{"compound": "reaction Co(acac)2(g) + 2 SiH3CH3(g) → CoSi2(s) + 2 CH3CCH(g) + C2H4(g) + 2 HCHO(g) + 2 CO(g) + 5 H2(g)", "system": "acac: acetylacetonate", "method": "ωB97M(2) with measured sublimation enthalpies and rev-vdW-DF2's formation energy of the solid", "remark": "the same calculation in ωB97M-V missed its lab check", "ΔH_rxn(298 K) [eV]": 7.37}
{"compound": "the reaction NiCp(NO)(g) + 5 SiH2Cl2(g) → NiSi2(s) + CpH(g) + 3 SiCl2(g) + 4 HCl(g) + NH3(g) + H2O(g)", "method": "CCSD(T) with measured sublimation enthalpies and rev-vdW-DF2's formation energy of the solid", "ΔH_rxn(298 K) [eV]": 3.05}
{"compound": "reaction 2 WOCl4(g) + 6 HI(g) → W(s) + WO2Cl2(g) + 3 I2(g) + 6 HCl(g)", "method": "ωB97M(2) with measured sublimation enthalpies", "remark": "the same calculation in ωB97M-V missed its lab check", "ΔH_rxn(298 K) [eV]": 1.76}
{"compound": "reaction Ti(C6H6)2(g) + 14 H2(g) + 2 SiH4(g) → TiSi2(s) + 12 CH4(g)", "method": "ωB97M-V with measured sublimation enthalpies and rev-vdW-DF2's formation energy of the solid", "remark": "this method missed its lab check", "ΔH_rxn(298 K) [eV]": -14.40}
{"compound": "reaction Al(CH3)3(g) + RuO4(g) → RuAl(s) + 3 CO(g) + 9/2 H2(g) + 1/2 O2(g)", "method": "ωB97M(2) with measured sublimation enthalpies and rev-vdW-DF2's formation energy of the solid", "remark": "the same calculation in ωB97M-V missed its lab check", "ΔH_rxn(298 K) [eV]": -1.28}
{"compound": "reaction NiCp2(g) + 5 H2(g) → Ni(s) + 5 C2H4(g)", "method": "ωB97M-V with measured sublimation enthalpies", "remark": "this method missed its lab check", "ΔH_rxn(298 K) [eV]": -0.91}
{"compound": "reaction MoH2Cp2(g) + 10 O2(g) → Mo(s) + 10 CO2(g) + 6 H2(g)", "method": "ωB97M(2) with measured sublimation enthalpies", "remark": "the same calculation in ωB97M-V missed its lab check", "ΔH_rxn(298 K) [eV]": -42.60}
{"compound": "the reaction Pt(CH3)3Cp(g) + 23 O3(g) → Pt(s) + 8 CO2(g) + 23 O2(g) + 7 H2O(g)", "method": "CCSD(T) with measured sublimation enthalpies", "ΔH_rxn(298 K) [eV]": -88.24}
{"compound": "reaction Ru(acac)3(g) + BH3(g) → Ru(s) + BH2OC(CH3)(CHC(CH3)(O))(g) + 1/5 CHCCHCO(g) + 2.433 CH3CHCH2(g) + 19/10 CO2(g)", "system": "acac: acetylacetonate", "method": "ωB97M-V with measured sublimation enthalpies", "remark": "this method missed its lab check", "ΔH_rxn(298 K) [eV]": -1.67}
{"compound": "the reaction Rh(acac)(cod)(g) + 67/6 O3(g) → Rh(s) + 13 CO2(g) + 19/2 H2O(g)", "system": "acac: acetylacetonate, cod: 1,5-cyclooctadiene", "method": "CCSD(T) with measured sublimation enthalpies", "ΔH_rxn(298 K) [eV]": -91.07}
{"compound": "the reaction Sc(MeCp)3(g) + SiH3Cl(g) → ScSi(s) + 3 cyclo[C(CH2)CHCHCHCH](g) + 5/2 H2(g) + HCl(g)", "method": "CCSD(T) with measured sublimation enthalpies and rev-vdW-DF2's formation energy of the solid", "ΔH_rxn(298 K) [eV]": 6.00}
{"compound": "reaction Cu(P(CH3)3)(acac)(g) + 11/2 O3(g) → Cu(s) + CH3C(O)CHO(g) + P(CH3)3(g) + 2 CO2(g) + 11/2 O2(g) + 3/2 H2O(g)", "system": "acac: acetylacetonate", "method": "ωB97M(2) with measured sublimation enthalpies", "remark": "the same calculation in ωB97M-V missed its lab check", "ΔH_rxn(298 K) [eV]": -20.58}
{"compound": "reaction NiCl2(g) + 3 SiH2I2(g) → NiSi(s) + 1/2 SiCl4(g) + 3/2 SiI4(g) + 3 H2(g)", "method": "ωB97M-V with measured sublimation enthalpies and rev-vdW-DF2's formation energy of the solid", "remark": "this method missed its lab check", "ΔH_rxn(298 K) [eV]": -3.93}
{"compound": "reaction MoCl₅(g) + 13/3 SiH₃Cl(g) → MoSi₂(s) + 7/3 SiCl₄(g) + 13/2 H₂(g)", "method": "ωB97M(2) with measured sublimation enthalpies and rev-vdW-DF2's formation energy of the solid", "remark": "the same calculation in ωB97M-V missed its lab check", "ΔH_rxn(298 K) [eV]": -6.54}
{"compound": "5 Ti(C₆H₆)₂(g) + 3 SiCl₄(g) + 6 H₂(g) → Ti₅Si₃(s) + 10 C₆H₆(g) + 12 HCl(g)", "method": "CCSD(T) with measured sublimation enthalpies and rev-vdW-DF2's formation energy of the solid", "ΔH_rxn(298 K) [eV]": 3.40}
{"compound": "reaction 7 Al(CH3CH(CH2)CH3)3(g) + RuF5(g) → RuAl2(s) + 5 Al(CH3CH(CH2)CH3)2F(g) + 11 CH3C(CH2)CH3(g) + 11/2 H2(g)", "method": "ωB97M-V with measured sublimation enthalpies and rev-vdW-DF2's formation energy of the solid", "remark": "this method missed its lab check", "ΔH_rxn(298 K) [eV]": -7.39}
{"compound": "reaction 5 MoCl5(g) + 3 SiCl4(g) + 37/2 H2(g) → Mo5Si3(s) + 37 HCl(g)", "method": "ωB97M(2) with measured sublimation enthalpies and rev-vdW-DF2's formation energy of the solid", "remark": "the same calculation in ωB97M-V missed its lab check", "ΔH_rxn(298 K) [eV]": 2.47}
{"compound": "reaction Cu(hfac)(cod)(g) + 3/2 [AlCl3]2(g) + 7/2 H2(g) → CuAl2(s) + Al(hfac)Cl2(g) + cod(g) + 7 HCl(g)", "system": "cod: 1,5-cyclooctadiene, hfac: hexafluoroacetylacetonate", "method": "ωB97M(2) with measured sublimation enthalpies and rev-vdW-DF2's formation energy of the solid", "remark": "the same calculation in ωB97M-V missed its lab check", "ΔH_rxn(298 K) [eV]": 7.08}
{"compound": "reaction [Al(N(CH3)2)3]2(g) + 1/2 [RhCl(CO)2]2(g) → RhAl(s) + Al(N(CH3)2)2Cl(g) + 4 CH3NCH2(g) + 2 CO(g) + 2 H2(g)", "method": "ωB97M-V with measured sublimation enthalpies and rev-vdW-DF2's formation energy of the solid", "remark": "this method missed its lab check", "ΔH_rxn(298 K) [eV]": 5.05}
{"compound": "the reaction Ir(hfac)(CO)2(g) + 15/2 O3(g) → Ir(s) + 5/2 CF2O(g) + 9/2 CO2(g) + 15/2 O2(g) + HF(g)", "system": "hfac: hexafluoroacetylacetonate", "method": "ωB97M(2) with measured sublimation enthalpies", "remark": "the same calculation in ωB97M-V missed its lab check", "ΔH_rxn(298 K) [eV]": -30.43}
{"compound": "reaction CoCp2(g) + SiCl4(g) + 3 H2(g) → CoSi(s) + 2 CpH(g) + 4 HCl(g)", "method": "ωB97M-V with measured sublimation enthalpies and rev-vdW-DF2's formation energy of the solid", "remark": "this method missed its lab check", "ΔH_rxn(298 K) [eV]": 1.07}
{"compound": "reaction Ti(N(CH3)2)3Cp(g) + 33/8 SiH2Cl2(g) → TiSi(s) + 2 SiHCl3(g) + 3 CH3NCH2(g) + 9/8 SiCl2(g) + 5/2 C2H4(g) + 17/8 H2(g)", "method": "ωB97M(2) with measured sublimation enthalpies and rev-vdW-DF2's formation energy of the solid", "remark": "the same calculation in ωB97M-V missed its lab check", "ΔH_rxn(298 K) [eV]": 5.29}
{"compound": "the reaction 2 Ni(EtCp)2(g) + 3 Al(CH3)3(g) + 5/2 H2(g) → Ni2Al3(s) + 4 cyclo[C(CHCH3)CHCHCHCH](g) + 9 CH4(g)", "method": "ωB97M(2) with measured sublimation enthalpies and rev-vdW-DF2's formation energy of the solid", "remark": "the same calculation in ωB97M-V missed its lab check", "ΔH_rxn(298 K) [eV]": -3.32}
{"compound": "reaction 5 Al(CH3CH(CH2)CH3)3(g) + Ni(tmeda)Cl2(g) → NiAl3(s) + 2 AlCl(g) + 11 CH3C(CH2)CH3(g) + 6 CH3CCH(g) + C2H2(g) + 2 HCN(g) + 35/2 H2(g)", "system": "tmeda: tetramethylethylenediamine", "method": "ωB97M(2) with measured sublimation enthalpies and rev-vdW-DF2's formation energy of the solid", "remark": "the same calculation in ωB97M-V missed its lab check", "ΔH_rxn(298 K) [eV]": 28.92}